DFT results

We ran DFT-r2SCAN on the Pt-Cd compound Pt2Cd [P-3m1, trigonal] (lattice parameters set to Pt2Ag values) and found that its nearest-neighbor distance averaged over all atoms is 2.773 Å and its average distance from the Cd site to its 12 nearest neighbors is 2.808 Å.
When Mg2ZnCdHf2O8 [Imm2, orthorhombic] (lattice parameters set to Mg2ZnCdPt2O8 values) is calculated with DFT-HSE06, the nearest-neighbor distance averaged over all atoms is 2.021 Å and the average distance from the Hf site to its 6 nearest neighbors is 2.062 Å.
We ran DFT-PBEsol on CaGeF6 [R-3] (on the lattice of SrGeF6) and found that its nearest-neighbor distance averaged over all atoms is 1.869 Å and its average distance from the Ca site to its 6 nearest neighbors is 2.261 Å.
When Hf2TiSe4Te2 [P3m1, trigonal] (+4.5% shear, axes [11-20] and [0001]) is calculated with r²SCAN+D3(BJ), the nearest-neighbor distance averaged over all atoms is 2.670 Å, the d_min(Hf–first shell) is 2.640 Å and the maximum first-shell bond length around hafnium is 2.870 Å.
We ran DFT-r2SCAN on the titanium niobium gallium arsenide TiNbGa2As2 [P4mm, tetragonal] (lattice parameters set to TiNbSi2As2 values) and found that its nearest-neighbor distance averaged over all atoms is 2.546 Å and its average distance from the Ga site to its 8 nearest neighbors is 2.619 Å.
When γ-indium monoselenide (uniaxial strain ∥ [11-20]: -2.4%, transverse dimensions constant) is calculated with r²SCAN+D3(BJ), the nearest-neighbor distance averaged over all atoms is 2.629 Å, the d_min(In–first shell) is 2.629 Å and the maximum first-shell bond length around indium is 2.779 Å.
When the W-Mo-Ru compound W2MoRu [Fm-3m, cubic] (lattice parameters set to Nb2MoRu values) is calculated with DFT-r2SCAN, the nearest-neighbor distance averaged over all atoms is 2.760 Å and the average distance from the W site to its 8 nearest neighbors is 2.760 Å.
We ran r²SCAN+rVV10 on Sn3Se2I2 [C2/m, monoclinic] (lattice parameters set to Sn3S2I2 values) and found that its nearest-neighbor distance averaged over all atoms is 2.899 Å and its average distance from the Se site to its 5 nearest neighbors is 2.886 Å.
When the lead zinc tin sulfide Pb2ZnSn3S6 [C2/m, monoclinic] (lattice parameters set to Pb2CdSn3S6 values) is calculated with DFT-PBEsol, the nearest-neighbor distance averaged over all atoms is 2.633 Å and the average distance from the Zn site to its 6 nearest neighbors is 2.669 Å.
When the Ni-Ga compound Ni8Ga [I4/mmm, tetragonal] is calculated with DFT-r2SCAN, the nearest-neighbor distance averaged over all atoms is 2.454 Å, the a-axis lattice constant is 7.423 Å, the lattice constant c is 3.513 Å and the average distance from the Ni site to its 12 nearest neighbors is 2.476 Å.
When ilmenite NiTiO3 [R-3] (+4.5% uniaxial strain along [1-100], other dimensions held) is calculated with DFT-HSE06 (remark: not the ground state), the nearest-neighbor distance averaged over all atoms is 1.910 Å, the d_min(Ni–first shell) is 2.065 Å and the maximum first-shell bond length around nickel is 2.163 Å.
When Cu3NbS2Te2 [Cmm2, orthorhombic] (lattice parameters set to Cu3VS2Te2 values) is calculated with DFT-r2SCAN, the nearest-neighbor distance averaged over all atoms is 2.379 Å and the average distance from the Nb site to its 2 nearest neighbors is 2.312 Å.
When the Ba-In compound Ba5In [P4/mmm, tetragonal] ((100) plane strained biaxially by +2.4%, remaining dimensions unchanged) is calculated with DFT-r2SCAN, the nearest-neighbor distance averaged over all atoms is 4.022 Å, the d_min(Ba–first shell) is 3.697 Å and the maximum first-shell bond length around barium is 4.873 Å.
When In3Ga3P4Sb2 [P3m1, trigonal] (+3% shear, axes [11-20] and [1-100]) is calculated with DFT-r2SCAN, the nearest-neighbor distance averaged over all atoms is 2.490 Å, the d_min(Ga–first shell) is 2.357 Å and the maximum first-shell bond length around gallium is 2.654 Å.
We ran DFT-r2SCAN on full-Heusler Sr2AuBi (lattice parameters set to Sr2AuSb values) and found that its nearest-neighbor distance averaged over all atoms is 3.413 Å and its average distance from the Bi site to its 8 nearest neighbors is 3.413 Å.
We ran DFT-r2SCAN on the potassium thallium oxide KTlO2 [P6_3/mmc, hexagonal] (lattice parameters set to KInO2 values) and found that its nearest-neighbor distance averaged over all atoms is 2.365 Å and its average distance from the Tl site to its 6 nearest neighbors is 2.274 Å.
We ran DFT-PBEsol on Sb3Al2AsN2P2 [Cm, monoclinic] (lattice parameters set to In3Al2AsN2P2 values) and found that its nearest-neighbor distance averaged over all atoms is 2.141 Å.
We ran DFT-r2SCAN on Ta2MoPd [Fm-3m] (on the lattice of Hf2MoPd) and found that its nearest-neighbor distance averaged over all atoms is 2.851 Å and its average distance from the Ta site to its 8 nearest neighbors is 2.851 Å.
We ran DFT-r2SCAN on the Hf-Ag-Ni-Al compound HfAgNiAl [P6_3mc, hexagonal] (lattice parameters set to HfPdNiAl values) and found that its nearest-neighbor distance averaged over all atoms is 2.558 Å and its average distance from the Ag site to its 11 nearest neighbors is 2.729 Å.
We ran DFT-r2SCAN on the Mg-Nb-Co compound MgNbCo2 [P4/mmm, tetragonal] (lattice parameters set to MgNbPt2 values) and found that its nearest-neighbor distance averaged over all atoms is 2.661 Å and its average distance from the Co site to its 12 nearest neighbors is 2.825 Å.
We ran DFT-r2SCAN on CsRbK2Cd4As4 [C2/m, monoclinic] (uniaxial strain ∥ [001]: +2.4%, transverse dimensions constant) and found that its nearest-neighbor distance averaged over all atoms is 3.011 Å, its d_min(Rb–first shell) is 3.807 Å and its maximum first-shell bond length around rubidium is 3.934 Å.
When Ta3Cr [Pm-3n] (on the lattice of Mo3Cr) is calculated with DFT-r2SCAN, the nearest-neighbor distance averaged over all atoms is 2.527 Å and the average distance from the Ta site to its 14 nearest neighbors is 2.853 Å.
We ran DFT-PBEsol on the barium technetium hydride Ba2TcH7 [Cm, monoclinic] (+2.25% shear, axes [001] and [010]) and found that its nearest-neighbor distance averaged over all atoms is 1.884 Å, its d_min(H–first shell) is 1.665 Å and its maximum first-shell bond length around hydrogen is 1.970 Å.
When the yttrium scandium vanadium oxide YScV2O8 [I-4, tetragonal] ((001) plane strained biaxially by +1.5%, remaining dimensions unchanged) is calculated with DFT-r2SCAN, the nearest-neighbor distance averaged over all atoms is 1.829 Å, the d_min(Sc–first shell) is 2.276 Å and the maximum first-shell bond length around scandium is 2.300 Å.